Q: What does DFT (r2SCAN) give for monoclinic CsK$_{2}$TlCl$_{4}$ (space group P2/m) ((001) plane strained biaxially by +1.6%)?
A: The strain energy per atom is 1.084 meV atom⁻¹ and the mean in-plane stress σ$_{∥}$ (positive = tensile) is 0.311 GPa.

Task: estimate the DFT (PBEsol) result for Ca2Al2In (space group Immm) (on the lattice of Ca2Zn2In).
Answer: ρ(300 K) 27 micro-ohm cm

Task: estimate the LC-ωPBE result for orthorhombic La$_{2}$Y$_{2}$O$_{4}$TeSe (space group Amm2) ((001) plane strained biaxially by -1%).
Answer: computed band gap 7.4 eV

Q: What does rVV10 give for orthorhombic GeS (space group Pnma) (remark: without LO-TO splitting)?
A: The top zone-centre optical mode is 308 cm^-1.

Task: estimate the HISS result for rhombohedral Ni$_{3}$Zn$_{3}$Ge (space group R$\bar{3}$m).
Answer: average volume per atom 13 Å3/atom

Task: estimate the r²SCAN+D3(BJ)-ATM result for monoclinic ordered Ba$_{0.25}$Sr$_{0.75}$C$_{2}$ (space group C2).
Answer: m$_{e}$* 0.54 m_e

Q: What does DFT (r2SCAN) give for BaPtZnIn (space group R3m)?
A: The density of states within about 0.2 eV of the Fermi energy is 0.433 states/eV per atom, the Fermi-surface average of v$_{F}$ is 5.201 10⁵ m/s, the direction-averaged Drude plasma frequency is 3.977 eV, the Drude plasma frequency for light polarized in the basal plane is 4.645 eV, the c-axis Drude plasma frequency is 2.074 eV and the direction-averaged ρλ is 24.90 10⁻¹⁶ Ω m².

Task: estimate the DFT (PBEsol) result for trigonal TaNbSi$_{2}$C$_{4}$ (space group P3m1) ((10$\bar{1}$0) plane strained biaxially by -4.5%).
Answer: average volume per atom 11 Å3/atom

Task: estimate the DFT (PBEsol) result for antiperovskite Sc$_{3}$InN.
Answer: density of states within about 0.2 eV of the Fermi energy 0.461 states/eV per atom

Q: What does PET-MAD-S 1.6+D3(BJ) (machine-learned potential) give for tetragonal In$_{3}$Ga$_{2}$Al$_{2}$Sb$_{7}$ (space group I$\bar{4}$m2) (remark: without LO-TO splitting)?
A: The top zone-centre optical mode is 323 cm^-1.

Task: estimate the MN12-SX result for hexagonal LiBC (space group P$\bar{6}$m2).
Answer: computed band gap 0.0 eV

Q: What does MACE-MPA-0 (machine-learned potential) give for monoclinic Ca$_{2}$PbSnO$_{6}$ (space group P2$_{1}$/c)?
A: The Θ$_{D}$ (elastic) is 443.8 K.

Task: estimate the DFT (r2SCAN) result for tetragonal TiRhZn (space group P4mm).
Answer: lattice constant a 2.989 Å, cell parameter along the c axis 9.741 Å, mass per unit volume 8.250 g/cm^3 and mean nearest-neighbour distance 2.624 Å

Q: What does DFT (PBEsol) give for InGa2P2As (space group I-4m2)?
A: The m$_{e}$* is 0.06 m_e.

Q: What does HSE06+D3(BJ) give for α-SnO?
A: The lowest ω$_{opt}$(Γ) (< 0 if imaginary) is 120.6 cm^-1.

Task: estimate the MS-PBEl result for rhombohedral SrBi$_{2}$Sc$_{2}$O$_{7}$ (space group R32).
Answer: m$_{e}$* 2.00 m_e